Simulation summary

Ru substituting for Al at the Σ5 (310)[001] symmetric tilt grain boundary in L12 Al3Sc, one solute atom per 1.06 nm² by r²SCAN (remark: not checked against measurements) → energy change on moving the solute from a substitutional site in bulk Al₃Sc to the most stable segregation site -1.64 eV